First-principles data

Compound  Symmetry  Method  Bulk elastic modulus [GPa]
cubic Ta3Co20B6  Fm-3m  r²SCAN  262
MgZnMo4O8  F-43m  r2SCAN+U  163
monoclinic Ti2BC  C2/m  DFT-LDA  221
monoclinic LiRuO2  C2/m  r²SCAN  131